With PET-OMat-S (machine-learned potential), we obtain for a (100)-oriented tetragonal ordered In0.8Ga0.2Bi surface [I-4m2] (9.6 Å slab) an E_surf of 0.25 J m⁻².

With BLYP, we obtain for a (001)-oriented scheelite-type ZrGeO4 surface (10.5 Å slab) an ionisation energy of 7.39 eV.

With PBE+D3(BJ), we obtain for a substitutional Mg impurity at the Na site in cubic In3SrNaP4 [P-43m] (1 out of 4) a calculated max. energy gap near E_F of 0.214 eV and a calculated E_LUMO − E_HOMO of 0.000 eV.

Calculations on a (100)-oriented tetragonal ZrBaO3 surface [I4/mcm] (11.9 Å slab) with r2SCAN+D3(BJ)-ATM yield an ionisation energy of 6.18 eV.

With r²SCAN, we obtain for a neutral Ga-site vacancy in monoclinic ordered CuIn0.5Ga0.5O2 [C2/m] (cell size N_atoms = 32) an avg. 1NN radial relaxation around the defect (+ outward, − inward) of 0.344 Å and a largest host-atom relaxation distance of 0.391 Å.

With DFT-LDA, we obtain for a free-standing 2D crystal of rhombohedral Bi2Te3 [R-3m] (2-layer slab) an ionisation energy of 5.23 eV. As measured, Bi2Te3 (R-3m) has an ionisation energy of 5.3 eV (photoemission threshold).

With DFT-LDA, we obtain for chalcopyrite ZnSiP2 [I-42d] a single-crystal elastic constant C44 of 75.62 GPa.

Calculations on a free-standing 2D crystal of ordered HfSe0.25S1.75 with GGA-PBEsol yield an electron affinity of 5.24 eV.

With r2SCAN+rVV10, we obtain for monoclinic Sn2MoS6 [C2/m] a D(E) averaged from about 0.2 eV below to about 0.2 eV above E_F of 0.288 states/eV per atom, a spin polarisation near the Fermi level of 43.46 % and a highest spin moment of any atom of 1.299 Bohr magnetons.

Calculations on a substitutional Al impurity at the Sn site (next to 4 Ge) in trigonal SnGeSi [P3m1] (1 out of 8) with PET-OMAD-S (machine-learned potential) yield a substitution energy E_sub of -0.09 eV.

With rev-vdW-DF2, we obtain for a free-standing 2D crystal of rhombohedral PbPTe3 [R-3] (2-layer slab) an energy of cleavage of 0.27 J m⁻².

With PBE+D3(BJ), we obtain for monoclinic PtZrSe4 [P2/m] an a of 5.890 Å, a unit cell dimension b of 3.755 Å, a lattice parameter c of 6.030 Å, a density of 7.507 g/cc, a mean NN distance of 2.583 Å and a β (conventional cell) of 93.06 °.

Calculations on CdZn3O4 [Amm2] with GGA-PBEsol yield an a of 3.305 Å, a unit cell dimension b of 7.863 Å, a lattice parameter c of 8.285 Å, a density of 5.747 g/cc, a mean NN distance of 1.983 Å and a Zn–neighbour distance averaged over the 4 closest atoms of 1.989 Å.

Calculations on a (111) film of Ta (about 10 Å thick) with GGA-PBE yield an a of 4.695 Å, a mean NN distance of 2.734 Å and a height difference Δz between the highest and lowest atoms of 8.024 Å.

With GGA-PBE, we obtain for the (001) surface of α-ZnP2 [P43212] (9.2 Å film) an electron affinity of 3.56 eV.

With DFT-LDA, we obtain for a (11-20)-oriented trigonal GaIn2As2Sb surface [P3m1] (6.6 Å slab) a calculated E_g^dir of 0.633 eV.